{"compound": "nickel monosilicide", "space_group": "Pnma, No. 62", "system": "Ge randomly substituted for Si, defect-to-lattice-site ratio 6.2:100, corresponding to 12% of the silicon positions", "method": "GGA-PBEsol", "typical Ge–Ge nearest-neighbor distance [Å]": 3.19, "typical shortest Ge–Si distance for each Ge atom [Å]": 2.71, "typical shortest Ge–Ni distance for each Ge atom [Å]": 2.32, "typical Si–Si nearest-neighbor distance [Å]": 2.65, "typical shortest Si–Ni distance for each Si atom [Å]": 2.27, "typical Ni–Ni nearest-neighbor distance [Å]": 2.64}